DFT results

Compound  Symmetry  System  Functional  Remark  Result
cubic InP  F$\bar{4}$3m  vacancy–Be defect pair (VP–BeIn), charge +2, C3v symmetry, local vibrational mode: the 3rd highest of 4 found about its light atoms, in a phonon gap  r2SCAN  the defect has a further local mode, which wasn't calculated; further local modes may be missing  share of the mode's kinetic energy (on the defect's Be) 0.20; share of the mode's kinetic energy (on a P 2.16 Å from the defect's Be, the highest in share of 3 such) 0.18; share of the mode's kinetic energy (on a P 2.16 Å from the defect's Be, the 2nd highest in share of 3 such) 0.17; share of the mode's kinetic energy (on a P 2.16 Å from the defect's Be, the 3rd highest in share of 3 such) 0.16
wurtzite GaN  P63mc  P on N's site next to S on N's site, charge +1, C1 symmetry, local vibrational mode: the highest of 3, in a phonon gap  r2SCAN  -  share of the mode's kinetic energy (on the defect's P) 0.74; share of the mode's kinetic energy (on a Ga 2.18 Å from the defect's P) 0.12; share of the mode's kinetic energy (on a Ga 2.21 Å from the defect's P) 0.04; share of the mode's kinetic energy (on a Ga 2.20 Å from the defect's P, the higher in share of 2 such) 0.03; share of the mode's kinetic energy (on a Ga 2.20 Å from the defect's P, the lower in share of 2 such) 0.02; angle of the motion from the c axis (for the defect's P) 51 degrees